LAK on r²SCAN geometries predicts that In2O3 (Ia-3) with I on 4.17% of the O sites (1.9×10²¹ cm⁻³) (periodic array of neutral dopants, at the undoped r2SCAN lattice, no spin-orbit coupling) (remark: not checked against measurements) has a calculated centroid of the lowest in-gap impurity band above the VBM of 0.20 eV, a calculated lower edge of the lowest in-gap impurity band relative to the VBM of 0.12 eV, a calculated lowest gap impurity band, upper edge above the VBM of 0.29 eV, an occupancy of the lowest-energy impurity band lying in the gap of 100 %, a share on I of the lowest impurity band in the gap of 22 % and an I neighbor projection of the lowest in-gap impurity band of 5 %.